Computed values

[TM] YZr2N3 (I4/mmm): DOS within ~0.2 eV of E_F = 0.272 states/eV per atom
[PBEsol] VSnPtS6 (Cm): DOS within ~0.2 eV of E_F = 0.465 states/eV per atom, spin polarization around the Fermi energy = 80.83 %, largest single-site spin moment (m_max) = 1.430 μ_B
[PBEsol] LaPdSi (I41md), (100) surface, 8.5 Å film: DOS within ~0.2 eV of E_F = 0.646 states/eV per atom
[SCAN+rVV10] LaYBiTe (R3m): DOS within ~0.2 eV of E_F = 0.425 states/eV per atom, mean Fermi speed = 6.333 10⁵ m/s
[r²SCAN+SOC] MnFeS2 (P-4m2): DOS within ~0.2 eV of E_F = 0.895 states/eV per atom, largest single-site spin moment (m_max) = 3.608 μ_B, largest orbital moment magnitude on any atom = 0.058 μ_B
[HSE06] Mg3PtAu2 (P4/mmm), (110) surface, 11.2 Å film (remark: doubtful): DOS within ~0.2 eV of E_F = 0.298 states/eV per atom
[HSE06] PtNi2Si3 (R3m), (11-20) slab, 7.4 Å thin film: DOS within ~0.2 eV of E_F = 0.260 states/eV per atom
[r²SCAN] NbMo3 (Fm-3m), (110) slab, 11.2 Å thin film (remark: doubtful): DOS within ~0.2 eV of E_F = 0.709 states/eV per atom
[HSE06] BaAg5Zn2 (Immm), (100) slab, 10.4 Å thin film: DOS within ~0.2 eV of E_F = 0.347 states/eV per atom
[HSE06] MgPtPd4 (Cmmm), (100) surface, 5.9 Å film: DOS within ~0.2 eV of E_F = 0.572 states/eV per atom
[vdW-DF3-opt2] Nb4WMo5 (P4/mmm), (110) slab, 9.0 Å thin film (remark: doubtful): DOS within ~0.2 eV of E_F = 0.811 states/eV per atom
[r²SCAN] UGeTe (I4/mmm), (100) slab, 4.1 Å thin film: DOS within ~0.2 eV of E_F = 0.858 states/eV per atom, spin polarization around the Fermi energy = 29.18 %, largest single-site spin moment (m_max) = 2.393 μ_B
[MS0] Ti3Fe2Al (P4/mmm), (101) slab, 11.1 Å thin film: DOS within ~0.2 eV of E_F = 0.445 states/eV per atom
[PBEsol+SOC] TiV2Mn (Immm), (100) slab, 4.4 Å thin film (remark: doubtful): DOS within ~0.2 eV of E_F = 1.135 states/eV per atom, largest single-site spin moment (m_max) = 3.124 μ_B, largest orbital moment magnitude on any atom = 0.009 μ_B
[HSE12] Mo3CoNi2Si3 (Imm2): DOS within ~0.2 eV of E_F = 0.364 states/eV per atom
[LDA (VWN)] CrIr3 (Pm-3m): DOS within ~0.2 eV of E_F = 0.736 states/eV per atom, mean Fermi speed = 5.482 10⁵ m/s, spin polarization around the Fermi energy = 38.19 %, largest single-site spin moment (m_max) = 1.410 μ_B
[HSE06] Sr5Si4 (C2/m), (010) slab, 9.6 Å thin film: DOS within ~0.2 eV of E_F = 0.413 states/eV per atom
[r²SCAN+SOC] BaIrGe (P4/nmm), (100) surface, 4.2 Å film (remark: doubtful): DOS within ~0.2 eV of E_F = 0.920 states/eV per atom
[r²SCAN+SOC] HfVGe (P4/nmm): DOS within ~0.2 eV of E_F = 0.397 states/eV per atom
[r²SCAN] Sc6Sb3AsSe2 (C2/m), (010) slab, 17.7 Å thin film: DOS within ~0.2 eV of E_F = 0.410 states/eV per atom
[r²SCAN] NiCu5 (P-3m1), (11-20) slab, 3.8 Å thin film (remark: doubtful): DOS within ~0.2 eV of E_F = 0.460 states/eV per atom
[PBEsol] Pt3Ag2 (I4/mmm), (110) slab, 3.9 Å thin film (remark: doubtful): DOS within ~0.2 eV of E_F = 1.257 states/eV per atom
[r²SCAN] Mo2Si3C5 (Imm2), (010) surface, 22.9 Å film: DOS within ~0.2 eV of E_F = 0.444 states/eV per atom
[PBEsol] Rh2Cu5 (C2/c), (110) slab, 8.3 Å thin film: DOS within ~0.2 eV of E_F = 1.152 states/eV per atom